{"compound": "Mg2Sc3AlO8", "space_group": "R-3m", "method": "HSE06+BSE", "binding energy of the lowest zero-momentum exciton [eV]": 1.018, "lowest optically allowed excitonic transition energy [eV]": 5.139, "refractive index at 589 nm including excitonic effects": 1.897}